Simulation summary

Within MACE-MPA-0 (machine-learned potential), Ga2BAs3 in P3m1 (ε_biax = +2% in the (0001) plane, all other strains zero) is found to have a lowest optical phonon at the zone centre (negative if imaginary) of 58.86 cm⁻¹. GaBNAs in P-6m2 (uniaxially strained by +2% along [11-20]) was studied in PET-OMAD-S+D3(BJ) (machine-learned potential), where its lowest optical phonon at the zone centre (negative if imaginary) equals 36.86 cm⁻¹. Al3NO3 in R-3m (+2% strain along the [0001] axis, no transverse cell relaxation) was studied in DFT-PBEsol, where its lowest optical phonon at the zone centre (negative if imaginary) equals 208.8 cm⁻¹ and its mean electronic relative permittivity equals 3.679. Within PBE+D3(BJ), KI in P63/mmc (at 1 GPa) is found to have a lowest optical phonon at the zone centre (negative if imaginary) of 58.77 cm⁻¹. Within DFT-PBE, InAl2 in I4/mmm is found to have a lowest optical phonon at the zone centre (negative if imaginary) of 46.80 cm⁻¹. Within SevenNet-0 (machine-learned potential), TiSe2O6 in P2_1/c ((100)-plane biaxial strain: -3%) is found to have a lowest optical phonon at the zone centre (negative if imaginary) of 38.21 cm⁻¹. PbSb2O6 in R3 was studied in r2SCAN+rVV10, where its lowest optical phonon at the zone centre (negative if imaginary) equals 44.57 cm⁻¹. VNbC2 in P-6m2 (same cell size and shape as TaNbC2) was studied in DFT-PBEsol, where its lowest optical phonon at the zone centre (negative if imaginary) equals 240.3 cm⁻¹. ordered InTe0.25Se0.375S0.375 in Pm was studied in PET-MAD-S 1.6+D3(BJ) (machine-learned potential), where its lowest optical phonon at the zone centre (negative if imaginary) equals 17.67 cm⁻¹. ordered Si0.5Ge0.5 in Cm was studied in DFT-PBE, where its lowest optical phonon at the zone centre (negative if imaginary) equals 60.88 cm⁻¹. Within DFT-PBEsol, NiAs-type NiTe in P6_3/mmc ((0001)-plane biaxial strain: -0.5%) is found to have a lowest optical phonon at the zone centre (negative if imaginary) of 105.5 cm⁻¹. Within DFT-PBE, MnZnTe2 in R-3m is found to have a lowest optical phonon at the zone centre (negative if imaginary) of 31.97 cm⁻¹. ZnO in P42/mmc was studied in rigid-ion Morse (force field), where its lowest optical phonon at the zone centre (negative if imaginary) equals 103.4 cm⁻¹. LiAl5S8 in F-43m was studied in PET-OMat-S+D3(BJ) (machine-learned potential), where its lowest optical phonon at the zone centre (negative if imaginary) equals 118.2 cm⁻¹. RbSnBr3 in Pm-3m ((111)-plane biaxial strain: -1%) was studied in DFT-PBE, where its lowest optical phonon at the zone centre (negative if imaginary) equals -30.39 cm⁻¹. 3R-MoSSe in R3m (-2% biaxial strain in the (0001) plane) was studied in GFN1-xTB (tight binding) (remark: doubtful: it relaxed to a cell whose proportions differ from the given one's by over 8%), where its lowest optical phonon at the zone centre (negative if imaginary) equals 172.9 cm⁻¹. RuIrGe in P6_3/mmc was studied in PET-MAD-S 1.6 (machine-learned potential), where its lowest optical phonon at the zone centre (negative if imaginary) equals -32.14 cm⁻¹. PtCdS2 in P4/mmm was studied in DFT-PBE, where its lowest optical phonon at the zone centre (negative if imaginary) equals 51.80 cm⁻¹. ScCuO2 in P3m1 was studied in DFT-PBE, where its lowest optical phonon at the zone centre (negative if imaginary) equals -106.2 cm⁻¹, its mean electronic relative permittivity equals 6.202 and its long-wavelength refractive index (mean over directions) equals 2.490. AlSb in Cmcm (+1.5% uniaxial strain along [010]) was studied in DFT-PBEsol, where its lowest optical phonon at the zone centre (negative if imaginary) equals 65.12 cm⁻¹. Within PBE+D3(BJ), NbWS4 in P-6m2 is found to have a lowest optical phonon at the zone centre (negative if imaginary) of 27.86 cm⁻¹. Within DFT-PBEsol, NbRuCoAl in P4mm (uniaxially strained by +2% along [001]) is found to have a lowest optical phonon at the zone centre (negative if imaginary) of 159.2 cm⁻¹. InGa3Al2N6 in P3m1 was studied in PET-OMAD-S (machine-learned potential), where its lowest optical phonon at the zone centre (negative if imaginary) equals 65.79 cm⁻¹. InAlO3 in C2/m was studied in MACE-MPA-0 (machine-learned potential), where its lowest optical phonon at the zone centre (negative if imaginary) equals -29.69 cm⁻¹. SnGe4Si in P3m1 was studied in DFT-PBE, where its lowest optical phonon at the zone centre (negative if imaginary) equals 47.12 cm⁻¹. ordered ZnS0.25Se0.25Te0.5 in Cm was studied in PET-MAD-S 1.6 (machine-learned potential), where its lowest optical phonon at the zone centre (negative if imaginary) equals 53.41 cm⁻¹. AgIn in P-6m2 (uniaxially strained by +2.25% along [11-20]) was studied in DFT-r2SCAN, where its lowest optical phonon at the zone centre (negative if imaginary) equals 67.25 cm⁻¹. ordered Hf0.5Ti0.5S2 in P-4m2 was studied in MACE-MPA-0 (machine-learned potential), where its lowest optical phonon at the zone centre (negative if imaginary) equals 25.71 cm⁻¹. Ba2LaNbO6 in C2/m (-2.4% biaxial strain in the (001) plane) was studied in DFT-r2SCAN, where its lowest optical phonon at the zone centre (negative if imaginary) equals 88.28 cm⁻¹. Al3As2Sb in Imm2 (+2.4% strain along the [100] axis, no transverse cell relaxation) was studied in DFT (LDA), where its lowest optical phonon at the zone centre (negative if imaginary) equals 78.37 cm⁻¹. Within DFT-PBEsol, BaSi6N8 in Imm2 is found to have a lowest optical phonon at the zone centre (negative if imaginary) of 90.72 cm⁻¹, a mean electronic relative permittivity of 4.815 and a long-wavelength refractive index (mean over directions) of 2.194. Y4P3F3 in P2/m was studied in DFT-PBE, where its lowest optical phonon at the zone centre (negative if imaginary) equals 17.97 cm⁻¹.